Relaxed structures from a DFT study of Nb on Zn's site in MgZnSe2 (P-4m2)

They can include metastable forms and reference structures, such as a clean host or a free molecule. Learned potentials proposed many of the starting structures, and made any amorphous part.

A periodic cell (Mg24NbSe48Zn23, charge -1, atomic moments summing to 2.4 μB), relaxed in r2SCAN+rVV10:
96
Lattice="0 8.1612 11.6317 8.1612 -12.2419 0 8.1612 12.2419 0" pbc="T T T"
Mg 4.073 -4.078 0.005
Mg 4.1 -0.004 0.021
Mg 8.153 8.143 0.001
Mg 8.318 -8.217 0.126
Mg 3.954 4.048 0.088
Se 7.662 -10.332 1.341
Se 8.146 -6.087 1.54
Se 4.069 -2.054 1.539
Se 8.161 -2.022 1.519
Se 12.237 -2.024 1.522
Se 4.295 2.01 1.52
Se 8.201 2.051 1.51
Se 12.136 2.05 1.515
Se 8.162 6.109 1.524
Se 12.222 6.115 1.524
Se 4.084 6.157 1.529
Se 8.153 10.161 1.534
Nb 1.827 2.296 2.442
Zn 6.102 -6.126 2.901
Zn 10.194 -6.081 2.913
Zn 6.118 -2.037 2.908
Zn 10.197 -2.003 2.912
Zn 6.231 2.03 2.947
Zn 10.166 2.053 2.932
Zn 6.116 6.119 2.901
Zn 10.192 6.127 2.915
Zn 6.114 10.198 2.907
Zn 14.074 1.975 2.996
Zn 10.194 10.248 2.958
Se 2.009 0.09 4.198
Se 6.102 -4.087 4.293
Se 10.191 -4.021 4.298
Se 6.134 -0.02 4.321
Se 10.19 0.022 4.318
Se 14.243 -0.047 4.348
Se 6.145 4.093 4.298
Se 10.198 4.092 4.304
Se 14.279 4.069 4.285
Se 2.097 4.171 4.306
Se 6.118 8.158 4.292
Se 10.19 8.166 4.301
Mg 4.014 0.025 5.748
Mg 8.146 -4.087 5.811
Mg 0.035 4.064 5.774
Mg 4.107 4.089 5.82
Mg 8.162 4.105 5.829
Mg 12.248 4.09 5.803
Mg 4.07 8.156 5.807
Mg 8.151 8.188 5.827
Mg 12.23 8.192 5.828
Mg 8.203 12.251 5.776
Mg 8.153 -0.016 5.854
Mg 12.213 -0.024 5.864
Se 8.158 -6.138 7.325
Se 4.083 2.037 7.331
Se 8.145 2.058 7.333
Se 12.254 2.06 7.325
Se 8.159 6.142 7.346
Se 12.22 6.123 7.317
Se 8.144 10.231 7.346
Se 12.238 10.246 7.335
Se 8.158 14.284 7.328
Se 8.141 -2.065 7.357
Se 4.076 6.13 7.35
Se 4.072 10.172 7.36
Zn 10.186 -2.058 8.722
Zn 6.111 2.015 8.742
Zn 10.201 2.057 8.687
Zn 2.034 6.125 8.725
Zn 6.116 6.132 8.723
Zn 10.199 6.129 8.721
Zn 14.265 6.101 8.68
Zn 10.196 10.224 8.706
Zn 6.127 14.269 8.724
Zn 10.201 14.286 8.7
Zn 6.106 -1.988 8.754
Zn 6.112 10.244 8.751
Se 10.2 0.016 10.029
Se 14.225 8.134 10.035
Se 2.032 4.078 10.104
Se 6.109 4.087 10.099
Se 10.198 4.087 10.097
Se 14.28 4.084 10.092
Se 2.032 8.157 10.135
Se 6.121 8.169 10.094
Se 10.2 8.174 10.09
Se 6.059 12.27 10.138
Se 10.203 12.258 10.102
Se 6.194 0.024 10.157
Mg 8.149 4.089 11.626
Mg 12.242 4.09 11.625
Mg 16.245 8.043 11.56
Mg 8.157 8.176 11.622
Mg 12.235 8.174 11.629
Mg 8.135 12.245 11.609
Mg 12.269 12.244 11.613

A periodic cell (Mg24NbSe48Zn23, atomic moments summing to 2 μB), relaxed in r2SCAN+rVV10:
96
Lattice="0 8.1612 11.6317 8.1612 -12.2419 0 8.1612 12.2419 0" pbc="T T T"
Mg 4.115 -0.005 0.006
Mg 4.123 4.089 -0.001
Se 7.921 -10.21 1.471
Se 8.16 -6.123 1.527
Se 4.082 -2.045 1.531
Se 8.16 -2.041 1.522
Se 12.243 -2.039 1.52
Se 4.264 2.042 1.526
Se 8.215 2.042 1.504
Se 12.177 2.04 1.503
Se 4.084 6.125 1.527
Se 8.159 6.117 1.52
Se 12.24 6.118 1.52
Se 8.158 10.194 1.527
Nb 1.99 2.042 2.813
Zn 6.115 -6.124 2.906
Zn 10.2 -6.053 2.904
Zn 6.125 -2.042 2.911
Zn 10.202 -2.019 2.898
Zn 6.251 2.041 2.94
Zn 10.195 2.035 2.921
Zn 14.135 2.037 2.941
Zn 6.125 6.119 2.907
Zn 10.199 6.094 2.898
Zn 10.203 10.134 2.906
Zn 6.116 10.2 2.907
Se 6.122 -4.085 4.288
Se 10.199 -4.04 4.296
Se 6.146 -0.008 4.296
Se 10.199 0.002 4.3
Se 14.254 -0.007 4.295
Se 6.149 4.086 4.296
Se 10.203 4.069 4.296
Se 14.264 4.083 4.292
Se 2.053 4.183 4.318
Se 10.198 8.117 4.293
Se 6.115 8.16 4.287
Se 10.203 12.142 4.319
Mg 8.151 -8.151 5.803
Mg 8.157 -4.084 5.821
Mg 4.099 0.001 5.804
Mg 8.169 -0.014 5.836
Mg 12.227 -0.017 5.837
Mg 4.106 4.094 5.81
Mg 8.175 4.079 5.833
Mg 12.232 4.074 5.827
Mg 4.079 8.16 5.82
Mg 8.154 8.156 5.814
Mg 12.242 8.157 5.814
Mg 8.139 12.236 5.807
Se 8.166 -6.12 7.35
Se 4.075 2.048 7.316
Se 8.161 6.12 7.346
Se 12.238 6.115 7.337
Se 8.152 10.197 7.337
Se 12.245 10.2 7.332
Se 8.164 14.288 7.316
Se 8.169 -2.052 7.36
Se 8.171 2.031 7.353
Se 12.234 2.03 7.352
Se 4.078 6.128 7.354
Se 4.072 10.19 7.363
Zn 6.115 -2.045 8.715
Zn 6.11 2.046 8.703
Zn 10.203 2.023 8.75
Zn 2.042 6.128 8.74
Zn 6.12 6.118 8.722
Zn 10.201 6.116 8.721
Zn 14.279 6.112 8.71
Zn 6.123 10.194 8.727
Zn 10.201 10.204 8.706
Zn 6.13 14.286 8.705
Zn 10.201 14.292 8.7
Zn 10.2 -2.049 8.751
Se 6.096 0.007 10.078
Se 2.038 4.077 10.104
Se 6.117 4.075 10.101
Se 10.2 4.076 10.111
Se 14.283 4.076 10.098
Se 14.259 8.15 10.083
Se 2.041 8.164 10.148
Se 6.13 8.154 10.103
Se 10.2 8.161 10.088
Se 6.136 12.249 10.086
Se 10.201 12.252 10.078
Se 10.204 -0.018 10.15
Mg 8.112 0.016 11.61
Mg 4.079 4.08 11.627
Mg 8.154 4.079 11.629
Mg 12.245 4.081 11.627
Mg 16.275 8.131 11.609
Mg 8.17 8.158 11.625
Mg 12.229 8.157 11.622
Mg 8.173 12.246 11.618
Mg 12.227 12.246 11.619
Mg 8.158 16.319 11.627

A periodic cell (Mg24NbSe48Zn23, charge +2, atomic moments summing to 0.8 μB), relaxed in r2SCAN+rVV10 with forces of up to 0.13 eV/Å left:
96
Lattice="0 8.1612 11.6317 8.1612 -12.2419 0 8.1612 12.2419 0" pbc="T T T"
Mg 8.171 4.085 0.004
Mg 12.234 4.088 0.002
Se 8.145 -6.125 1.507
Se 4.104 -2.035 1.512
Se 8.167 -2.046 1.519
Se 12.241 -2.043 1.52
Se 8.173 2.036 1.52
Se 12.23 2.039 1.519
Se 4.101 6.12 1.51
Se 8.168 6.122 1.522
Se 12.239 6.123 1.522
Se 8.145 10.207 1.51
Se 8.125 -10.2 1.565
Se 4.113 2.045 1.576
Zn 10.202 -5.973 2.792
Zn 10.205 10.045 2.789
Zn 6.102 -6.104 2.896
Zn 6.148 -2.063 2.899
Zn 10.204 -2.022 2.894
Nb 2.035 2.041 2.915
Zn 10.202 2.04 2.929
Zn 6.145 6.14 2.896
Zn 10.204 6.099 2.899
Zn 6.1 10.182 2.897
Zn 6.269 2.04 3.013
Zn 14.137 2.039 3.007
Se 2.038 -0.047 4.236
Se 2.038 4.125 4.245
Se 6.122 -4.084 4.282
Se 10.203 -4.067 4.283
Se 6.117 -0.02 4.293
Se 10.203 -0.001 4.288
Se 14.287 -0.018 4.292
Se 6.119 4.099 4.295
Se 10.202 4.079 4.294
Se 14.286 4.098 4.294
Se 10.202 8.144 4.286
Se 6.124 8.16 4.28
Mg 8.156 -4.074 5.805
Mg 8.176 -0.001 5.824
Mg 12.228 0 5.824
Mg 8.175 4.088 5.834
Mg 12.229 4.085 5.833
Mg 12.248 8.148 5.808
Mg 4.088 8.169 5.803
Mg 8.156 8.15 5.809
Mg 4.14 -0.003 5.873
Mg 4.145 4.083 5.88
Mg 16.255 4.081 5.886
Mg 8.097 12.237 5.878
Se 8.173 -6.105 7.343
Se 8.161 -2.043 7.335
Se 4.065 2.038 7.35
Se 8.156 2.037 7.339
Se 12.249 2.036 7.342
Se 4.073 6.137 7.34
Se 8.167 6.128 7.343
Se 12.24 6.125 7.343
Se 4.086 10.198 7.334
Se 8.173 10.188 7.338
Se 12.23 10.19 7.333
Se 8.174 14.277 7.355
Zn 6.121 -2.039 8.702
Zn 10.205 -2.038 8.689
Zn 6.131 2.044 8.726
Zn 10.202 2.056 8.705
Zn 2.045 6.111 8.728
Zn 6.129 6.119 8.711
Zn 10.203 6.12 8.726
Zn 14.276 6.119 8.713
Zn 6.12 10.198 8.708
Zn 10.203 10.196 8.735
Zn 6.108 14.284 8.735
Zn 10.203 14.283 8.758
Se 6.104 -0.01 10.097
Se 10.205 -0.009 10.087
Se 2.042 4.088 10.111
Se 6.115 4.083 10.091
Se 10.202 4.074 10.101
Se 14.288 4.084 10.095
Se 2.045 8.178 10.094
Se 6.13 8.167 10.099
Se 10.203 8.161 10.105
Se 14.274 8.172 10.094
Se 6.138 12.229 10.103
Se 10.203 12.236 10.105
Mg 8.16 0.062 11.554
Mg 4.09 4.067 11.616
Mg 8.156 4.096 11.605
Mg 12.245 4.098 11.608
Mg 4.086 8.106 11.568
Mg 8.169 8.151 11.628
Mg 12.235 8.153 11.627
Mg 4.083 12.305 11.562
Mg 8.155 16.308 11.617
Mg 8.159 20.342 11.558

A periodic cell (Mg24NbSe48Zn23, atomic moments summing to 2 μB), relaxed in r2SCAN+rVV10:
96
Lattice="0 8.1612 11.6317 8.1612 -12.2419 0 8.1612 12.2419 0" pbc="T T T"
Mg 8.158 -4.074 0.001
Mg 4.091 0.014 0.026
Mg 8.157 0.002 0
Mg 4.095 4.072 0.02
Se 7.803 -10.199 1.319
Se 8.163 -6.124 1.523
Se 4.081 -2.043 1.53
Se 8.159 -2.037 1.527
Se 12.238 -2.04 1.521
Se 8.163 2.044 1.516
Se 12.15 2.042 1.51
Se 4.08 6.125 1.527
Se 8.154 6.12 1.52
Se 12.236 6.12 1.52
Se 8.165 10.207 1.524
Se 4.149 2.044 1.566
Nb 1.793 2.046 2.744
Zn 6.115 -6.121 2.895
Zn 10.201 -6.085 2.912
Zn 6.121 -2.041 2.913
Zn 10.199 -2.028 2.906
Zn 6.171 2.041 2.935
Zn 10.157 2.039 2.924
Zn 14.118 2.042 2.947
Zn 6.119 6.12 2.908
Zn 10.194 6.109 2.899
Zn 6.117 10.203 2.895
Zn 10.206 10.177 2.915
Se 6.117 -4.088 4.286
Se 10.194 -4.056 4.295
Se 2.072 -0.047 4.313
Se 6.143 -0.008 4.302
Se 10.203 0.001 4.301
Se 14.278 -0.003 4.29
Se 2.068 4.14 4.312
Se 6.14 4.09 4.3
Se 10.194 4.08 4.293
Se 14.279 4.085 4.291
Se 10.188 8.138 4.286
Se 6.114 8.167 4.282
Mg 8.152 -4.081 5.819
Mg 4.109 0.003 5.822
Mg 8.171 -0.007 5.834
Mg 12.241 -0.011 5.826
Mg 0.008 4.089 5.815
Mg 4.105 4.1 5.818
Mg 8.168 4.092 5.832
Mg 12.232 4.075 5.813
Mg 4.076 8.162 5.814
Mg 8.15 8.16 5.813
Mg 12.231 8.159 5.804
Mg 8.17 12.235 5.813
Se 8.158 -6.12 7.346
Se 8.166 2.043 7.346
Se 12.24 2.036 7.34
Se 4.066 2.056 7.32
Se 12.22 6.112 7.322
Se 8.15 10.199 7.339
Se 12.233 10.196 7.331
Se 8.158 14.283 7.328
Se 8.162 -2.048 7.355
Se 4.081 6.133 7.352
Se 8.152 6.13 7.351
Se 4.076 10.195 7.351
Zn 6.107 -2.044 8.71
Zn 10.201 -2.046 8.734
Zn 10.206 2.036 8.73
Zn 6.103 2.065 8.694
Zn 2.042 6.123 8.728
Zn 6.116 6.13 8.735
Zn 10.197 6.12 8.722
Zn 14.259 6.096 8.693
Zn 6.118 10.199 8.73
Zn 10.196 10.201 8.713
Zn 6.122 14.28 8.716
Zn 10.197 14.286 8.711
Se 6.069 0.022 10.054
Se 10.209 -0.006 10.12
Se 2.036 4.079 10.104
Se 6.118 4.083 10.106
Se 10.199 4.079 10.106
Se 14.279 4.075 10.1
Se 14.231 8.134 10.058
Se 2.047 8.162 10.123
Se 6.114 8.166 10.115
Se 10.189 8.161 10.097
Se 6.114 12.245 10.101
Se 10.189 12.247 10.089
Mg 8.109 0.068 11.544
Mg 16.27 8.096 11.548
Mg 4.076 4.084 11.629
Mg 12.24 4.079 11.628
Mg 12.222 8.158 11.626
Mg 8.155 12.243 11.624
Mg 12.221 12.246 11.622
Mg 8.156 16.321 11.63

A periodic cell (Mg12NbSe24Zn11, charge +3), relaxed in HSE06:
48
Lattice="-4.0806 -8.1612 -5.8158 4.0806 -8.1612 5.8158 -8.1612 4.0806 5.8158" pbc="T T T"
Nb -2.049 -6.121 -2.901
Zn -6.331 -6.114 -2.747
Se -2.044 -8.144 -1.587
Se -2.056 -4.107 -1.57
Se -2.048 -12.26 -1.506
Se -6.116 -8.184 -1.533
Se -6.107 -4.041 -1.513
Mg -8.181 -4.155 -0.072
Mg -4.182 -8.15 0.075
Mg -4.18 -4.111 0.103
Se -4.065 -10.203 1.501
Se -0.035 -10.213 1.526
Se -8.134 -6.11 1.511
Se -4.071 -2.036 1.512
Se -0.034 -2.042 1.513
Se 0.037 -14.284 1.565
Se -4.054 -6.136 1.553
Se -0.015 -6.131 1.56
Se -8.206 -2.025 1.584
Zn -10.197 -6.345 2.739
Zn -6.127 -10.194 2.835
Zn -2.082 -10.159 2.912
Zn -6.1 -6.141 2.905
Zn -2.059 -2.083 2.931
Zn -2.035 -6.127 2.964
Zn -5.905 -2.037 3.089
Se -6.103 -12.21 4.25
Se -6.116 -8.185 4.258
Se -2.034 -8.174 4.322
Se 2.035 -8.14 4.323
Se -6.133 -4.11 4.297
Se -2.051 -4.087 4.304
Se -6.125 0.04 4.294
Mg -8.133 -8.063 5.722
Mg -4.1 -8.05 5.733
Mg -8.119 3.977 5.719
Mg -0.011 -8.153 5.83
Mg -4.075 -4.074 5.817
Mg -0.024 -4.064 5.807
Mg -4.073 -0.008 5.817
Mg -8.078 -4.062 5.89
Mg -8.073 -0.038 5.889
Se -4.065 -6.12 7.344
Se 0.008 -6.106 7.317
Se -4.097 -2.038 7.321
Zn -6.123 -5.899 8.572
Zn -2.014 -6.093 8.705
Zn -6.101 -2.041 8.713

A periodic cell (Mg12NbSe24Zn11, charge +2, net moment 1 μB), relaxed in HSE06 with forces of up to 0.12 eV/Å left:
48
Lattice="-4.0806 -8.1612 -5.8158 4.0806 -8.1612 5.8158 -8.1612 4.0806 5.8158" pbc="T T T"
Nb -2.044 -6.119 -2.909
Zn -6.246 -6.115 -2.805
Se -2.045 -8.196 -1.592
Se -2.05 -4.045 -1.58
Se -2.046 -12.256 -1.53
Se -6.11 -8.175 -1.523
Se -6.105 -4.05 -1.508
Mg -8.148 -8.169 0.002
Mg -4.134 -8.156 0.049
Mg -8.167 -4.121 -0.045
Mg -4.131 -4.091 0.068
Se -4.063 -10.204 1.508
Se -0.026 -10.211 1.501
Se -8.129 -6.114 1.506
Se -4.052 -6.127 1.534
Se -0.014 -6.127 1.524
Se -4.062 -2.032 1.521
Se -0.018 -2.034 1.499
Se -0.027 -14.279 1.56
Se -8.13 -2.027 1.58
Zn -10.19 -6.256 2.787
Zn -6.12 -10.197 2.859
Zn -2.057 -10.177 2.907
Zn -6.097 -6.133 2.905
Zn -2.028 -6.123 2.941
Zn -2.036 -2.062 2.921
Zn -5.983 -2.038 3.021
Se -6.105 -12.216 4.274
Se -6.108 -8.178 4.273
Se -2.027 -8.171 4.307
Se 2.032 -8.145 4.296
Se -6.118 -4.102 4.299
Se -2.036 -4.082 4.293
Se -6.116 0.027 4.302
Mg -8.145 -8.107 5.739
Mg 0 -8.15 5.827
Mg -4.081 -8.095 5.761
Mg -8.111 -4.071 5.849
Mg -4.064 -4.076 5.813
Mg -0.007 -4.073 5.809
Mg -8.109 -0.018 5.853
Se -4.064 -6.119 7.335
Se 0.003 -6.109 7.334
Se -4.085 -2.041 7.326
Zn -6.125 -5.984 8.613
Zn -2.026 -6.104 8.719
Zn -6.111 -2.041 8.7
Mg -4.061 -4.134 11.557

A periodic cell (Mg12NbSe24Zn11, charge +1, net moment 2 μB), relaxed in HSE06:
48
Lattice="-4.0806 -8.1612 -5.8158 4.0806 -8.1612 5.8158 -8.1612 4.0806 5.8158" pbc="T T T"
Zn -6.201 -6.126 -2.871
Nb -2.041 -6.12 -2.902
Se -2.055 -12.256 -1.524
Se -6.121 -8.166 -1.518
Se -2.044 -8.232 -1.488
Se -6.11 -4.076 -1.526
Se -2.044 -4.008 -1.488
Mg -8.159 -8.166 0.005
Mg -4.126 -8.173 0.044
Mg -8.156 -4.116 -0.034
Mg -4.121 -4.076 0.046
Se -0.066 -14.281 1.486
Se -4.084 -10.215 1.527
Se -0.012 -10.217 1.52
Se -8.149 -6.119 1.519
Se -4.073 -6.124 1.525
Se -0.004 -6.123 1.517
Se -8.093 -2.033 1.492
Se -4.066 -2.026 1.524
Se -0.005 -2.025 1.526
Zn -6.128 -10.203 2.898
Zn -2.053 -10.193 2.908
Zn -10.194 -6.195 2.861
Zn -6.111 -6.125 2.909
Zn -2.034 -6.118 2.912
Zn -2.037 -2.049 2.923
Zn -6.044 -2.034 2.961
Se -6.119 -12.236 4.292
Se -6.116 -8.166 4.287
Se -2.032 -8.161 4.287
Se 2.025 -8.146 4.293
Se -6.118 -4.087 4.296
Se -2.043 -4.083 4.293
Se -6.121 0.013 4.302
Mg -0.01 -8.154 5.818
Mg -8.163 -8.126 5.767
Mg -4.072 -8.114 5.777
Mg -8.119 -4.088 5.848
Mg -4.074 -4.075 5.815
Mg -0.013 -4.078 5.814
Mg -8.122 0.007 5.854
Se -4.08 -6.116 7.336
Se -0.019 -6.116 7.331
Se -4.082 -2.041 7.333
Zn -2.045 -6.114 8.725
Zn -6.126 -6.045 8.677
Zn -6.117 -2.04 8.708
Mg -4.085 -4.117 11.587

A periodic cell (Mg12NbSe24Zn11, net moment 3 μB), relaxed in HSE06:
48
Lattice="-4.0806 -8.1612 -5.8158 4.0806 -8.1612 5.8158 -8.1612 4.0806 5.8158" pbc="T T T"
Zn -6.273 -6.132 -2.878
Se -2.064 -12.262 -1.534
Se -6.132 -8.173 -1.516
Se -2.044 -8.247 -1.486
Se -6.127 -4.081 -1.53
Se -2.017 -3.995 -1.495
Mg -0.034 -12.235 -0.025
Mg -8.146 -8.155 0.029
Mg -4.098 -8.166 0.002
Mg -8.128 -4.065 0.024
Mg -4.081 -4.091 -0.017
Se -0.242 -14.293 1.461
Se -4.101 -10.204 1.528
Se -0.016 -10.207 1.502
Se -8.131 -6.112 1.539
Se -4.075 -6.123 1.514
Se 0 -6.126 1.498
Se -7.977 -2.018 1.534
Se -3.999 -2.046 1.5
Se 0.036 -2.041 1.51
Nb -10.258 -2.042 2.815
Zn -6.123 -10.202 2.936
Zn -2.051 -10.203 2.894
Zn 2.01 -10.159 2.889
Zn -10.185 -6.162 2.9
Zn -6.094 -6.122 2.929
Zn -2.03 -6.117 2.891
Zn -5.977 -2.026 2.94
Zn -1.989 -2.046 2.903
Se -6.119 -12.225 4.346
Se -6.11 -8.165 4.332
Se -2.031 -8.158 4.271
Se 2.008 -8.145 4.279
Se -6.087 -4.077 4.303
Se -2.032 -4.084 4.286
Se -6.09 0.012 4.315
Mg -0.014 -8.158 5.819
Mg 4.036 -8.184 5.793
Mg -4.038 -8.148 5.818
Mg -8.141 -4.08 5.796
Mg -4.057 -4.076 5.824
Mg -0.01 -4.077 5.82
Mg -8.134 -0.004 5.81
Se -4.102 -6.111 7.343
Se -0.102 -6.116 7.333
Se -4.071 -2.041 7.35
Zn -6.128 -2.043 8.706
Zn -2.094 -6.102 8.761

A periodic cell (Mg12NbSe24Zn11, charge -1, net moment 4 μB), relaxed in HSE06:
48
Lattice="-4.0806 -8.1612 -5.8158 4.0806 -8.1612 5.8158 -8.1612 4.0806 5.8158" pbc="T T T"
Zn -1.993 -10.15 -2.811
Zn -6.318 -6.197 -2.821
Se -2.042 -8.036 -1.6
Se -1.926 -12.207 -1.464
Se -6.125 -8.22 -1.456
Se -6.112 -4.105 -1.53
Se -1.953 -4.001 -1.513
Mg -0.039 -8.14 -0.057
Mg -4.02 -4.093 -0.056
Mg -0.072 -0.121 -0.058
Mg -4.001 -12.265 0.001
Mg -4.008 -8.169 -0.028
Mg -8.128 -4.053 0.025
Mg -8.152 -8.16 0.066
Se -0.472 -14.409 1.343
Se -4.087 -10.216 1.507
Se -0.062 -10.165 1.5
Se -8.146 -6.095 1.531
Se -4.038 -6.114 1.49
Se 0.018 -6.138 1.539
Se -7.92 -2.059 1.539
Se -3.973 -2.064 1.507
Se 0.075 -2.07 1.555
Nb -10.393 -1.793 2.445
Zn -6.122 -10.199 2.897
Zn -2.067 -10.187 2.925
Zn 1.972 -10.191 2.878
Zn -2.025 -6.159 2.926
Zn -6.081 -6.082 2.864
Zn -1.964 -2.068 2.914
Zn 2.044 -6.068 2.963
Zn -5.961 -2.039 2.951
Se -6.106 -8.133 4.212
Se -6.124 -12.215 4.339
Se -2.126 -8.168 4.345
Se 1.965 -8.153 4.265
Se -6.077 -4.09 4.323
Se -1.987 -4.106 4.311
Se -6.082 0.008 4.334
Mg -0.05 -8.17 5.824
Mg -4.036 -4.093 5.825
Mg -8.126 -0.02 5.846
Mg -7.97 -8.222 5.95
Mg -4.223 -8.205 5.919
Se -4.12 -6.103 7.356
Se -0.132 -6.13 7.354
Se -4.092 -2.061 7.354
Zn -2.122 -6.105 8.768

A periodic cell (Mg12NbSe24Zn11, charge -3, net moment 4 μB), relaxed in HSE06:
48
Lattice="-4.0806 -8.1612 -5.8158 4.0806 -8.1612 5.8158 -8.1612 4.0806 5.8158" pbc="T T T"
Zn -6.368 -6.041 -2.775
Se -1.985 -8.048 -1.635
Se -1.902 -12.23 -1.463
Se -6.121 -8.143 -1.447
Se -2.071 -4.189 -1.385
Se -6.322 -4.005 -1.404
Mg -3.971 -8.087 -0.069
Mg -0.066 -16.226 0
Mg -3.971 -12.246 -0.001
Mg -0.027 -8.121 -0.018
Mg -0.04 -4.056 0.031
Mg -4.147 -4 -0.037
Mg -8.141 -8.089 0.085
Mg -8.472 -3.851 0.187
Se -0.447 -14.297 1.538
Se -4.09 -10.162 1.451
Se -0.143 -10.131 1.5
Se -4.04 -6.055 1.49
Se -8.146 -6.017 1.514
Se -7.617 -1.955 1.545
Se -3.897 -1.98 1.538
Se 0.125 -1.991 1.523
Se 0.036 -6.099 1.559
Nb -10.156 -1.907 2.286
Zn -6.155 -10.189 2.793
Zn -6.084 -6.047 2.84
Zn -2.014 -6.145 2.927
Zn -1.879 -1.99 2.905
Zn -2.096 -10.153 2.957
Zn -10.126 -6.096 3.006
Zn 2.037 -6.175 3.069
Zn -5.803 -1.975 3.072
Se -6.142 -8.126 4.094
Se -6.204 -12.19 4.223
Se 2.022 -8.247 4.253
Se -6.055 -4.077 4.349
Se -1.954 -4.05 4.291
Se -2.168 -8.121 4.371
Se -6.089 0.088 4.394
Mg 0.022 -8.127 5.743
Mg -3.998 -4.073 5.824
Mg -7.915 -8.234 5.97
Mg -4.37 -8.207 5.96
Se -0.13 -6.117 7.33
Se -4.096 -6.05 7.322
Se -4.153 -2.019 7.305
Zn -6.188 -7.367 7.925
Zn -2.141 -6.094 8.709

A periodic cell (Mg12NbSe24Zn11, charge -2, net moment 5 μB), relaxed in HSE06:
48
Lattice="-4.0806 -8.1612 -5.8158 4.0806 -8.1612 5.8158 -8.1612 4.0806 5.8158" pbc="T T T"
Zn -6.427 -6.089 -2.744
Se -2.006 -8.082 -1.629
Se -2.084 -4.135 -1.624
Se -1.902 -12.248 -1.458
Se -6.141 -8.194 -1.455
Se -6.313 -4.046 -1.401
Mg -3.992 -8.141 -0.073
Mg -4.104 -4.069 -0.1
Mg -3.977 -12.28 0.006
Mg -0.097 -4.097 -0.049
Mg -8.163 -8.138 0.072
Mg -12.084 -3.974 0.151
Mg -8.458 -3.925 0.174
Se -0.533 -14.264 1.532
Se -4.075 -10.195 1.466
Se -0.059 -10.17 1.54
Se -8.139 -6.078 1.519
Se -4.021 -6.093 1.462
Se 0.03 -6.128 1.52
Se -3.897 -2.066 1.51
Se 0.101 -2.072 1.512
Se -7.648 -2.002 1.534
Nb -10.21 -2.022 2.19
Zn -6.128 -10.205 2.842
Zn -6.068 -6.074 2.827
Zn -2.01 -6.16 2.913
Zn -1.897 -2.038 2.909
Zn -2.091 -10.213 2.957
Zn 1.961 -10.186 2.975
Zn -10.139 -6.122 2.983
Zn 2.048 -6.128 2.985
Zn -5.816 -2.032 3.042
Se -6.181 -12.259 4.182
Se -6.119 -8.132 4.155
Se -2.127 -8.155 4.34
Se -6.051 -4.114 4.342
Se -1.962 -4.097 4.304
Se 2.092 -8.159 4.369
Se -6.109 0.026 4.372
Mg -0.019 -8.187 5.8
Mg -8.193 -4.083 5.769
Mg -4.008 -4.125 5.833
Mg -4.288 -8.268 5.919
Mg -7.923 -8.245 5.98
Se -0.173 -6.157 7.326
Se -4.2 -6.145 7.327
Se -4.115 -2.064 7.317
Zn -2.188 -6.167 8.692

A periodic cell (Mg12NbSe24Zn11, charge +3), relaxed in DD-RSH-CAM:
48
Lattice="-4.0806 -8.1612 -5.8158 4.0806 -8.1612 5.8158 -8.1612 4.0806 5.8158" pbc="T T T"
Nb -2.048 -6.12 -2.902
Zn -6.321 -6.112 -2.751
Se -2.046 -8.13 -1.578
Se -2.057 -4.12 -1.56
Se -2.048 -12.257 -1.489
Se -6.118 -8.184 -1.52
Se -6.109 -4.039 -1.497
Mg -8.181 -4.157 -0.07
Mg -4.186 -8.15 0.072
Mg -4.182 -4.112 0.102
Se -4.063 -10.201 1.483
Se -0.038 -10.21 1.51
Se -8.133 -6.111 1.497
Se -4.051 -6.137 1.537
Se -0.017 -6.131 1.544
Se -4.075 -2.037 1.496
Se -0.037 -2.045 1.496
Se 0.049 -14.284 1.556
Se -8.217 -2.025 1.575
Zn -10.198 -6.337 2.744
Zn -6.127 -10.194 2.832
Zn -2.082 -10.159 2.912
Zn -6.099 -6.143 2.905
Zn -2.061 -2.082 2.93
Zn -2.035 -6.128 2.967
Zn -5.913 -2.037 3.084
Se -6.103 -12.208 4.266
Se -6.115 -8.188 4.274
Se -2.035 -8.177 4.34
Se 2.035 -8.144 4.34
Se -6.132 -4.112 4.311
Se -2.051 -4.087 4.319
Se -6.123 0.042 4.307
Mg -8.133 -8.06 5.723
Mg -4.101 -8.048 5.735
Mg -8.119 3.975 5.72
Mg -0.01 -8.152 5.832
Mg -4.074 -4.075 5.817
Mg -0.024 -4.065 5.807
Mg -4.072 -0.008 5.817
Mg -8.077 -4.061 5.888
Mg -8.07 -0.039 5.886
Se -4.065 -6.119 7.331
Se 0.015 -6.105 7.303
Se -4.1 -2.039 7.305
Zn -6.124 -5.907 8.578
Zn -2.012 -6.092 8.703
Zn -6.103 -2.041 8.716

A periodic cell (Mg12NbSe24Zn11, charge +2, net moment 1 μB), relaxed in DD-RSH-CAM:
48
Lattice="-4.0806 -8.1612 -5.8158 4.0806 -8.1612 5.8158 -8.1612 4.0806 5.8158" pbc="T T T"
Nb -2.044 -6.118 -2.911
Zn -6.244 -6.114 -2.804
Se -2.045 -8.193 -1.579
Se -2.05 -4.048 -1.568
Se -2.046 -12.256 -1.511
Se -6.11 -8.176 -1.509
Se -6.106 -4.047 -1.492
Mg -8.147 -8.17 0.002
Mg -4.136 -8.156 0.049
Mg -8.167 -4.122 -0.044
Mg -4.132 -4.092 0.068
Se -0.024 -14.278 1.547
Se -4.063 -10.203 1.491
Se -0.028 -10.21 1.486
Se -8.129 -6.115 1.492
Se -4.051 -6.128 1.519
Se -0.014 -6.128 1.51
Se -4.063 -2.033 1.503
Se -0.022 -2.034 1.483
Se -8.134 -2.028 1.568
Zn -10.192 -6.257 2.787
Zn -6.119 -10.197 2.858
Zn -2.058 -10.176 2.908
Zn -6.097 -6.133 2.904
Zn -2.029 -6.124 2.943
Zn -2.039 -2.062 2.921
Zn -5.983 -2.038 3.019
Se -6.105 -12.215 4.288
Se -6.108 -8.179 4.287
Se -2.028 -8.171 4.325
Se 2.032 -8.145 4.314
Se -6.116 -4.103 4.313
Se -2.036 -4.083 4.309
Se -6.115 0.028 4.315
Mg -8.144 -8.106 5.74
Mg -4.082 -8.094 5.763
Mg -0.001 -8.15 5.828
Mg -8.109 -4.071 5.848
Mg -4.063 -4.076 5.813
Mg -0.008 -4.073 5.809
Mg -8.107 -0.019 5.853
Se -4.062 -6.119 7.321
Se 0.007 -6.107 7.317
Se -4.085 -2.042 7.31
Zn -6.125 -5.984 8.613
Zn -2.023 -6.103 8.718
Zn -6.111 -2.041 8.701
Mg -4.061 -4.134 11.558
